First-principles data

Q: What does DFT (r2SCAN) give for a H interstitial defect in cubic cadmium(II) telluride (charge +1, atom: Cd with 3 Te at 2.77 Å, 2.4 Å from the defect)?
A: The QTAIM atomic charge of Cd in the ground state is 0.57 e and the change in Cd Bader charge relative to the perfect crystal is -0.03 e.